DFT results

- F at the coincidence-site interface formed by Rh(111) and wurtzite-type AlN(000-1) with N termination, ground-state solute site, one solute per 0.75 nm² of interface, lattice-matched at 4:3 surface cells with a 30° twist, AlN strained by -0.1% and -0.1%: r2SCAN (remark: an idealized interface, with no sites tried inside the AlN) minimum F-Al distance from the solute 1.95 Å, minimum F-Rh distance from the solute 2.25 Å, minimum F-N distance from the solute 2.52 Å, QTAIM charge of the F solute -0.79 e, Voronoi atomic volume of segregated F 12.6 Å^3
- interstitial F atom at the coincidence interface formed by the Al3Sc(111) and Ru(0001) surfaces, most favourable solute site, one atom per 0.87 nm² of interface, 3:13 surface-cell matching, twisted by 16.1°, Ru lattice strained 2.7% and 2.7%: r2SCAN (remark: an idealized interface, with no sites tried inside the Ru) minimum F-Al distance from the solute 1.92 Å, minimum F-Sc distance from the solute 2.17 Å, Voronoi atomic volume of segregated F 12.0 Å^3
- interstitial F at the Σ5 (310)[001] symmetric tilt grain boundary in NiAl with the CsCl structure, energetically preferred site, 0.78 nm² of boundary area per solute atom: r2SCAN minimum F-Al distance from the solute 1.87 Å, Voronoi atomic volume of segregated F 11.4 Å^3
- interstitial F at the coincidence interface of Al-terminated θ-CuAl2(001) with TiN(001), ground-state solute site, one solute per 0.72 nm² of interface, lattice-matched at 1:4 surface cells with a 0° twist, TiN strained by 0.3% and 0.3%: r2SCAN (remark: an idealized interface, with no sites tried inside the TiN) minimum F-Al distance from the solute 1.85 Å, minimum F-Ti distance from the solute 2.02 Å, QTAIM charge of the F solute -0.95 e, Voronoi atomic volume of segregated F 13.4 Å^3
- interstitial F at the (211) twin boundary in θ-CuAl2, energetically preferred site, 0.74 nm² of boundary area per solute atom: r2SCAN minimum F-Al distance from the solute 1.89 Å, Voronoi atomic volume of segregated F 13.6 Å^3